Simulation summary

Formula, Space group, Case, Theory, Remark, Result
Al₆Co₅Fe, Cmmm, -, PBEsol, -, calculated E_gap 0.00 eV
GaInAgLa, F4̄3m, "cadmium replacing indium, doped with 6.25% cadmium", PBEsol, -, calculated HOMO-LUMO gap 0.000 eV
Zn₄STe₃, P3m1, "gallium replacing zinc (site 4 of 4), substituted fraction x = 1/16", PBEsol, -, ΔE_sub 1.01 eV
ZnHg₂STe₂, Cm, "chlorine replacing tellurium (site 2 of 4), substituted fraction x = 1/12", HSE06, doubtful: it includes the strain energy of another functional's geometry, ΔE_sub -0.45 eV
Ti₂ZrN₃, P3̄m1, "carbon replacing nitrogen (site 2 of 4), substituted fraction x = 1/24", r²SCAN, -, unit-cell parameter a 3.084 Å; lattice parameter c 15.12 Å; mean distance between the dopant and its 6 nearest neighbours 2.127 Å; lattice volume change on a per-atom basis 0.294 %
Rb₂TeBr₄I₂, I4/m, "(101)-oriented surface, 6.4 Å thick film", PBEsol, -, surface formation energy 0.05 J/m^2
AlTl₂F₅, Cmcm, "mercury replacing thallium, substituted fraction x = 1/8", PBEsol, -, calculated largest gap near EF 2.418 eV; calculated HOMO-LUMO gap 0.345 eV
HfAs, R3m, "neutral hafnium vacancy defect (site 1 of 2), 28 atoms per supercell", PBEsol, -, density of states N(E) averaged over approximately EF ± 0.4 eV 0.385 states/eV per atom
ZnIr₄La₂Ge₃, P4̄m2, "neutral lanthanum vacancy defect, supercell size: 30 atoms, reference: pure elements", r2SCAN+SOC, doubtful: it includes the strain energy of another functional's geometry, E_form 4.71 eV
Sn₃CuAu₂, Cmcm, "(110)-oriented surface, 8.3 Å thick film", r²SCAN, -, avg. NN distance rNN 2.681 Å; vertical distance between the film's topmost and bottommost nuclei 7.400 Å; shortest interatomic distance 2.474 Å
Hf2VGe2, P4/mbm, -, r²SCAN, -, calculated E_gap 0.00 eV
PdPbF₄, I4/mcm, "iron replacing palladium, substituted fraction x = 1/4", r²SCAN, -, unit-cell parameter a 5.872 Å; lattice parameter c 10.83 Å; mean distance between the dopant and its 4 nearest neighbours 1.955 Å; lattice volume change on a per-atom basis -0.404 %